Simulation summary

We ran LDA (VWN) on Nb4RuRhAl6 in P-3m1 (remark: doubtful: it includes the strain energy of another functional's geometry) and found that its ΔH_mix relative to Nb2RhAl3 (P63/mmc) and Nb2RuAl3 (P63/mmc) is -3.802 meV atom⁻¹.